DFT results

When NaGdO2 (I41/amd) is calculated with PBE, the maximum local spin moment is 6.768 μB.
We ran PBEsol on cubic Co2FeBe (Fm-3m, no. 225) and found that its maximum local spin moment is 2.485 μB and its highest Gamma-point phonon wavenumber of the calculated cell is 448.7 cm^-1.
We ran PBE on a neutral S-on-W antisite in a sheet of WSSe (36-atom cell) and found that its maximum local spin moment is 0.174 μB.
Experimentally, K2ReCl6 (Fm-3m) has an ordered moment of 2.7 μB (for Re, neutron diffraction). When antifluorite K2ReCl6 (Fm-3m) is calculated with r2SCAN (remark: not the ground state), the maximum local spin moment is 2.497 μB.
We ran PBEsol on the (100) surface of monoclinic lithium nickelate (LiNiO2) (C2/m, no. 12) (4.7 Å film) and found that its maximum local spin moment is 0.632 μB.
When an isolated sheet of monoclinic MnPbCl2I2 (P2/m, no. 10) (2 layers) is calculated with HSE06, the maximum local spin moment is 4.563 μB.
We ran PBEsol on a (100) film of MgFeF4 (about 10 Å thick ({110} on the underlying tetragonal axes), with H for the outermost F) and found that its maximum local spin moment is 3.459 μB.
When a (11-20)-oriented hexagonal CoRh surface (P-6m2, no. 187) (3.9 Å film) is calculated with PBEsol, the maximum local spin moment is 1.977 μB.